crystal & space group & system & theory & result \\
\hline
RbFeRh2O6 & R-3 & - & r2SCAN+U & enthalpy of formation -1.28 eV per atom \\
Cs2CaTe2 & Ibam & (2 1 1)-oriented surface & r2SCAN meta-GGA & surface energy γ 0.23 J m⁻² \\
Ba2NiRuTe6 & C2 & - & r2SCAN meta-GGA & mass density 6.28 g/cm^3; decomposition energy ΔEd (compound minus competing phases) 73 meV atom⁻¹; cohesive energy 3.83 eV per atom; density of states at the Fermi level 0.18 per eV per atom \\
V5B4 & I4/mmm & - & r2SCAN meta-GGA & G 227 GPa; E 526 GPa \\
Ni2SeS & P4/nmm & - & r2SCAN+rVV10 & volume 17.0 Å³/atom \\
Sn2Sb2Se5 & P-3m1 & - & G₀W₀@HSE06 with spin-orbit coupling & signed inversion gap at the G0W0 level (negative when bands are inverted) 0.27 eV; energy margin of the topological classification (G0W0) 0.27 eV; lasting inversion energy from one-shot GW 0.27 eV \\
Ta2Ni8Cu2Zn5Al3 & R3m & - & r2SCAN meta-GGA & volume 12.4 Å³/atom \\
CaLuAgTe3 & Pnma & - & an optimally tuned hybrid (PBE-based) & tuned fraction of short-range exact exchange 38.3 %; spread of the Wannier function used for tuning 3.22 Å² \\
Sr2FeCo3Si4 & Cm & - & r2SCAN meta-GGA & highest magnetic moment on any atom 1.31 μB; net magnetization 0.00 T; unsigned degree of spin polarisation at EF 0.00 %; lowest energy among non-FM spin configurations, referenced to FM -10.7 meV per magnetic atom \\
Ba2Fe6O11 & C2 & - & HSE06 hybrid DFT & magnetization M 0.00 μ_B/atom \\
NaCdAs & Pnma & - & r2SCAN+rVV10 & magnetization M 0.00 μ_B/atom \\
Ti6Mo2Fe11 & P-6m2 & - & r2SCAN meta-GGA & enthalpy of formation -0.16 eV per atom \\